Computed values

1. Sc3Se2S (Immm): DFT-PBEsol lowest zone-center optical phonon frequency (negative if imaginary) 83.45 cm^-1
2. ordered HgS0.5Te0.5 (P-4m2, No. 115), under biaxial strain of +2% in the (001) plane: DFT (r2SCAN) lowest zone-center optical phonon frequency (negative if imaginary) 15.93 cm^-1
3. Mo2Cr3Fe (R-3m, No. 166), pressurized to 12 GPa: DFT (r2SCAN) lowest zone-center optical phonon frequency (negative if imaginary) 142.3 cm^-1
4. MgCuO2 (Cmme, No. 67): hybrid DFT (HSE06) enthalpy of formation -1.56 eV atom⁻¹
5. BaBiBS4 (C2/m, No. 12): r²SCAN+D3(BJ) (remark: doubtful: it includes the strain energy of another functional's geometry) enthalpy of formation -1.19 eV atom⁻¹
6. YSeO3F (P21/m, No. 11): hybrid DFT (HSE06) calculated direct band gap 5.710 eV
7. Cd5STe4 (R3m): PET-MAD-S 1.6 (machine-learned potential) κl,avg (300 K) 2.953 W m-1 K-1, phonon thermal conductivity κph in the plane normal to c at 300 K 2.953 W m-1 K-1, isotropic average of the lattice thermal conductivity tensor at 300 K in the absence of isotopic disorder 2.983 W m-1 K-1
8. Ca2ZnAsSb (Cmc21, No. 36): SevenNet-0 (machine-learned potential) K0 39 GPa
9. CaTe (P63/mmc, No. 194), under uniaxial strain of +1.5% in the [1-100] direction, other dimensions fixed: DFT (LDA) energy relative to the unstrained structure 1.485 meV atom⁻¹, axial stress under uniaxial loading (tensile positive) 1.060 GPa
10. Pd5Sn7 (I4mm, No. 107): DFT (LDA) DOS within ~0.4 eV of EF 0.396 states/eV per atom
11. CdSnP2 chalcopyrite: hybrid DFT (HSE06) V/N 25.5 A^3/atom
12. Rb2ZrClBr5 (I4mm, No. 107): DFT-PBEsol (remark: doubtful) hole effective mass (harmonic mean over directions) 1.122 m_e
13. ordered BaGa0.5Al0.5 (R3m, No. 160), under biaxial strain of +1.5% in the (0001) plane: DFT (r2SCAN) lattice parameter along the a axis 4.564 angstrom, c 27.76 angstrom, volumetric mass density 3.694 g/cm³, average nearest-neighbour interatomic distance 3.099 angstrom, minimum first-shell coordination distance d_min of Al 2.635 angstrom, distance from Al to its farthest first-shell neighbor 2.635 angstrom
14. MnFe (P4/mmm, No. 123): DFT (r2SCAN) θD from the mean sound velocity 651.0 K
15. CaLaAuIn (F-43m, No. 216): DFT-PBEsol C44 28.76 GPa, Drude plasma energy ħω_p averaged over directions 4.612 eV, directionally averaged resistivity–mean free path product 13.27 10⁻¹⁶ Ω m², Voigt-Reuss-Hill Poisson ratio ν_VRH 0.347, isotropic aggregate VP 3.276 km/s, speed of sound (shear waves, polycrystal) 1.587 km/s
16. MnPt8 (I4/mmm): DFT (LDA) magnetic moment 0.49 μB per atom
17. Cs2Mg2PBi (P4mm): DFT-PBEsol K0 19 GPa
18. Hf3In3Al2 (P-62m, No. 189): r²SCAN+SOC DOS within ~0.2 eV of EF 0.419 states/eV per atom
19. Ag6InSn (P-6m2, No. 187): DFT-PBEsol lowest zone-center optical phonon frequency (negative if imaginary) 66.34 cm^-1, e-ph resistivity at 300 K (I ∥ ab) 8.299 μΩ·cm, c-axis electron-phonon resistivity at 300 K 6.878 μΩ·cm, e-ph coupling constant 0.319, electron mean free path λ (300 K) 14.78 nm
20. BaSeSO6 (R3, No. 146): optB86b-vdW (remark: doubtful: it includes the strain energy of another functional's geometry) mixing energy relative to BaS2O6 and BaSe2O6 in the R3 structure 1.146 meV atom⁻¹
21. ordered Cs1.5Rb0.5Te (P-4m2, No. 115): DFT (r2SCAN) hole effective mass (harmonic mean over directions) 2.072 m_e
22. KYTe2 (R-3m, No. 166): r²SCAN-L V/N 35.3 A^3/atom
23. InGaSeTe (P3m1), -1.5% biaxial strain in the (0001) plane, other dimensions held: r²SCAN+D3(BJ) average nearest-neighbour interatomic distance 2.614 angstrom, minimum first-shell coordination distance d_min of Se 2.534 angstrom, distance from Se to its farthest first-shell neighbor 2.634 angstrom
24. PtRh (P4/mmm, No. 123): hybrid DFT (HSE06) V/N 14.3 A^3/atom
25. Ba2N2Br (C2/c, No. 15), uniaxial [100] strain of -0.8%: PET-MAD-S 1.6 (machine-learned potential) lowest zone-center optical phonon frequency (negative if imaginary) 65.26 cm^-1
26. CsRbSn2O3 (C2, No. 5), in the CsKSn2O3 lattice: TM calculated direct band gap 1.374 eV
27. ordered AlP0.8Sb0.2 (R3m, No. 160), under biaxial strain of -0.5% in the (0001) plane: PET-OMAD-S (machine-learned potential) V/N 21.8 A^3/atom
28. Mg2CdHgS2Se2 (Pmm2, No. 25): DD-r²SCANH+SOC calculated electronic band gap 2.52 eV
29. ZrGa2Si (P4/mmm, No. 123), in the ZrGa2Al lattice: MS-B86bl DOS within ~0.2 eV of EF 0.486 states/eV per atom
30. Cs2GaF5 (P4/mmm, No. 123): PET-MAD-S 1.6 (machine-learned potential) Hill shear modulus 14.97 GPa, isotropic Young's modulus in the Voigt–Reuss–Hill (VRH) scheme 38.18 GPa, C11 46.93 GPa, C12 6.95 GPa, C13 20.38 GPa, C33 82.97 GPa
31. Au2P2TeSe3 (P1, No. 1): BEEF-vdW V/N 26.9 A^3/atom
32. MgZr3N (Pmmm, No. 47): MACE-MPA-0 (machine-learned potential) V/N 19.1 A^3/atom